Crystal; Symmetry; Case; Theory; Remark; Relative energy vs. the C222 ordering with 100% heteroatomic pairs [meV atom⁻¹]
HfCu2Cs2Se4; C2; -; r2SCAN meta-GGA; -; 130.8
ZrLi2Rb2S4; C222; C222 site ordering, fraction of unlike pairs = 50%; HSE06 hybrid DFT; doubtful: it includes the strain energy of another functional's geometry; -2.417